DFT results

RPBE predicts that Ti at the Σ7 symmetric tilt GB with (321) boundary plane and [1̄11] rotation axis in fcc Rh (one solute atom per 0.81 nm²) (remark: the same calculation in r2SCAN missed its lab check) has an E_seg at the most favorable segregation site, relative to a substitutional site in bulk Rh (negative if bound) of -0.03 eV.